Crystal & Space group & Functional & Result \\
\hline
Sc2HfS5 & Cmcm & DFT (r2SCAN) & electron density of states mass 1.4 m_e; effective density of conduction states at 300 K 4.2e+19 per cm³; distance to the next conduction band 0.08 eV; hole mass 0.55 m_e; hole density of states mass 0.84 m_e; effective density of valence states at 300 K 1.9e+19 per cm³ \\
DyY$_3$V$_4$O$_{16}$ & #21 & DFT (r2SCAN) & electron density of states mass 1.2 m_e; effective density of conduction states at 300 K 3.3e+19 per cm³; distance to the next conduction band 0.35 eV; hole mass 4.2 m_e; hole density of states mass 6.1 m_e; effective density of valence states at 300 K 3.7e+20 per cm³ \\
Fr$_3$Cd$_2$Cl$_7$ & #139 & r2SCAN+rVV10 & electron density of states mass 0.51 m_e; effective density of conduction states at 300 K 9.2e+18 per cm³; distance to the next conduction band 1.10 eV; hole mass 2.0 m_e; hole density of states mass 7.9 m_e; effective density of valence states at 300 K 5.6e+20 per cm³ \\
PbScPuO6 & P-31c & DFT (r2SCAN) & electron density of states mass 5.5 m_e; effective density of conduction states at 300 K 3.2e+20 per cm³; distance to the next conduction band of its spin 0.00 eV; hole mass 3.0 m_e; hole density of states mass 7.9 m_e; effective density of valence states at 300 K 5.5e+20 per cm³ \\